DFT results

Crystal; System; Method; Remark; Result
adsorbed SiH3N(CH3)2 on the Si-terminated (110) surface of Mo3Si at a preadsorbed Si coverage of 8.9 atoms nm⁻²; slab area 1.35 × 10⁻¹⁴ cm² per cell; optB88-vdW//rev-vdW-DF2; the same calculation in rev-vdW-DF2 missed its lab check on clean surfaces; binding energy to the surface (negative if bound) -0.93 eV
H2O on the Si-terminated IrSi(011) surface (axes b < a < c) with a precoverage of 15.3 Si per nm²; slab area 1.57 × 10⁻¹⁴ cm² per cell; r²SCAN+rVV10//rev-vdW-DF2; "the same calculation in rev-vdW-DF2 missed its lab check on clean surfaces; the surface itself rearranges; the layer is metastable"; "binding energy to the surface (negative if bound) -0.56 eV; weakening of adsorption relative to the clean surface (positive if weaker) 0.36 eV"
MoO2F2 adsorbed on Mo(110) precovered with 7.1 CH3 per nm²; 1.12 nm² cell; RPBE//rev-vdW-DF2; the same calculation in rev-vdW-DF2 missed its lab check on clean surfaces; binding energy to the surface (negative if bound) -0.79 eV
IrCl3 adsorbed on Ir(111) precovered with 7.8 NH per nm²; 1.03 nm² cell; RPBE//rev-vdW-DF2; "the same calculation in rev-vdW-DF2 missed its lab check on clean surfaces; the layer rearranges into a higher form than its reference, and a lower one may exist; an adsorbed state may be short-lived; the layer has a lower arrangement that the search missed"; binding energy to the surface (negative if bound) -2.36 eV
RuF5 adsorbed on Ru(0001) precovered with 7.9 CO per nm²; 1.02 nm² cell; rev-vdW-DF2; this method missed its lab check on clean surfaces; "binding energy to the surface (negative if bound) -3.58 eV; weakening of adsorption relative to the clean surface (positive if weaker) 0.85 eV"
CoCp(CO)2 adsorbed on bare monoclinic HfO2(001); molecularly adsorbed at 0.95 per nm²; ωB97M-V//r²SCAN+rVV10; "not checked against measurements; the surface is metastable, as it has a lower form; a bond of the surface opens"; ΔE_ads (negative means binding) -2.52 eV
CH4 adsorbed on hydroxylated α-Al2O3(0001), with 5.1 terminal OH and 5.1 bridging OH per nm²; molecularly adsorbed at 0.73 per nm²; HSE06-D3//r²SCAN+rVV10; not checked against measurements; ΔE_ads (negative means binding) -0.18 eV
Rh(CH2CHCH2)(CO)2 adsorbed on the Rh(211) surface precovered with 11.2 × 10^14 H atoms/cm²; slab area 1.07 × 10⁻¹⁴ cm² per cell; optB88-vdW//rev-vdW-DF2; the same calculation in rev-vdW-DF2 missed its lab check on clean surfaces; binding energy to the surface (negative if bound) -3.12 eV
BCl3 adsorbate on Ge(110) with a complete Ge–H termination layer; molecularly adsorbed at 0.74 per nm²; RPBE-D3//r²SCAN+rVV10; not checked against measurements; ΔE_ads (negative means binding) -0.29 eV
CH3C(CH2)CH3 adsorbed on Al-terminated θ-CuAl2(001) precovered with 8.2 N per nm²; 1.46 nm² cell; rev-vdW-DF2; "this method missed its lab check on clean surfaces; the surface itself rearranges; the layer rearranges into a higher form than its reference, and a lower one may exist; the layer has a lower arrangement that the search missed; the search may have missed a lower arrangement of the layer; may include a further rebuilding of the surface"; "binding energy to the surface (negative if bound) -1.38 eV; weakening of adsorption relative to the clean surface (positive if weaker) -0.41 eV"
CH3CH2OH adsorbed on clean TaC(100); molecularly adsorbed at 0.78 per nm²; rev-vdW-DF2; the same calculation in r2SCAN+rVV10 missed its lab check; ΔE_ads (negative means binding) -0.92 eV
Co(Me-amd)2 adsorbed on Co/Si-terminated CoSi(100) precovered with 14.1 Si per nm²; 1.56 nm² cell, Me-amd: N,N'-dimethylacetamidinate; r²SCAN+rVV10//rev-vdW-DF2; "the same calculation in rev-vdW-DF2 missed its lab check on clean surfaces; the surface itself rearranges; the slab's lower magnetic state isn't used; may be bound too weakly, as this method favours another spin"; binding energy to the surface (negative if bound) -3.83 eV